Simulation summary

| compound | space group | functional | volume [A^3/atom] |
|---|---|---|---|
| monoclinic MnBr₂ | C2/m, monoclinic | rev-vdW-DF2 | 26 |
| tetragonal W₃Al₅ | P4/mmm, tetragonal | revTPSS | 15 |